{"formula": "MoAu2Cu", "sg": "P4mm", "xc": "DFT-LDA", "remark": "doubtful", "avg. Fermi velocity v_F [10⁵ m/s]": 4.079}
{"formula": "ordered Sr1.5Ca0.5Zn", "sg": "P4/mmm", "xc": "SevenNet-0 (machine-learned potential)", "compression modulus [GPa]": 18}
{"formula": "SnO2", "sg": "I-4", "experimental value": "SnO2 (tetragonal, P42/mnm): formation enthalpy = -580.7 kJ/mol (298 K)", "xc": "r²SCAN", "ΔE_f [eV/atom]": -1.39}
{"formula": "InGa5Se5S", "sg": "Cm", "xc": "r2SCAN+D4", "remark": "doubtful: it includes the strain energy of another functional's geometry", "ΔE_f [eV/atom]": -0.69}
{"formula": "Cu2CdSnSSe3", "sg": "Cm", "xc": "HISS", "computed direct gap E_g,dir [eV]": 1.350}
{"formula": "LaScS3", "sg": "Cmcm", "xc": "GGA-PBEsol", "atomic volume [Å³ per atom]": 21.4}
{"formula": "Fe3Al", "sg": "Fm-3m", "xc": "GGA-PBEsol", "lowest Γ-point phonon frequency excluding acoustic modes (imaginary reported as negative) [1/cm]": 216.5}
{"formula": "BaGa3Si", "sg": "I4mm", "xc": "SCAN", "density of electronic states g(E) within roughly 0.2 eV on either side of the Fermi level [states/eV per atom]": 0.192}
{"formula": "BeZn3Se4", "sg": "Pm", "xc": "r2SCAN+D3(BJ)-ATM", "relative permittivity ε_r (electronic contribution, averaged over directions)": 6.108, "mean long-wavelength refractive index": 2.471}
{"formula": "WIr2Si2", "sg": "P-3m1", "xc": "r2SCAN+rVV10", "ΔE_f [eV/atom]": -0.22}
{"formula": "BaLaCuSe4", "sg": "I4mm", "xc": "MS1", "atomic volume [Å³ per atom]": 25.4}
{"formula": "CsRbK4Te2H2", "sg": "I4/mmm", "case": "-3% uniaxial strain along [110]", "xc": "GGA-PBEsol", "remark": "without LO-TO splitting", "highest optical phonon frequency at Γ [1/cm]": 850}
{"formula": "PrSF", "sg": "P4/nmm", "xc": "mBEEF", "remark": "doubtful: it includes the strain energy of another functional's geometry", "ΔE_f [eV/atom]": -3.31}
{"formula": "SnZnS2", "sg": "C2", "xc": "TM", "atomic volume [Å³ per atom]": 22.2}
{"formula": "Ag2HgGeTe4", "sg": "I-42m", "case": "+0.5% equibiaxial strain in (100)", "xc": "GGA-PBEsol", "lowest Γ-point phonon frequency excluding acoustic modes (imaginary reported as negative) [1/cm]": 23.63}
{"formula": "AgCu2Ga", "sg": "P4/mmm", "case": "fixed RhCu2Ga cell", "xc": "BLYP", "density of electronic states g(E) within roughly 0.2 eV on either side of the Fermi level [states/eV per atom]": 0.294, "avg. Fermi velocity v_F [10⁵ m/s]": 10.76}